| compound | symmetry | system | theory | remark | result |
|---|---|---|---|---|---|
| orthorhombic Mg3Cd3Zn2O8 | Amm2, orthorhombic | neutral Zn-on-Mg antisite defect (Zn_Mg) (site 2 of 3), 32-atom cell, μi = μi(pure element) | PBEsol | - | formation energy 2.7 eV |
| cubic RuPdP | F-43m, cubic | - | WC | - | density of states within about 0.2 eV of the Fermi level 0.410 states/eV per atom; mean Fermi velocity 6.892 10⁵ m/s |
| W2Ru5Co | Amm2 | neutral W vacancy (site 1 of 2), 32-atom cell | PBEsol | - | density of states within about 0.4 eV of the Fermi level 0.957 states/eV per atom |
| Pd3Sn | I4/mmm | (100) surface, 8.1 Å film | HSEsol | doubtful: it includes the strain energy of another functional's geometry | surface energy 1.5 J/m² |
| hexagonal CoCu2 | P-6m2, hexagonal | - | PET-OMat-S (machine-learned potential) | - | shear modulus (Hill average) 58.58 GPa; Young's modulus (Hill average) 156.4 GPa; elastic constant C11 258.8 GPa; elastic constant C12 142.2 GPa; elastic constant C13 86.30 GPa; elastic constant C33 274.8 GPa |
| triclinic Sc3Te4 | P-1, triclinic | P-for-Te substitution (P_Te) (4-fold site), 1 out of 20 | PET-MAD-S 1.6 (machine-learned potential) | - | substitution energy 0.1 eV |
| delafossite cuprous aluminate | R-3m, rhombohedral | Rh-for-Al substitution (Rh_Al), 1 out of 7 | AM05 | - | calculated widest gap near the Fermi level 1.806 eV; calculated gap between filled and empty levels 1.806 eV |
| (110) tetragonal Nb4Mo surface | I4/m, tetragonal | 15.4 Å thick film | HSE06 | - | density of states within about 0.2 eV of the Fermi level 0.857 states/eV per atom |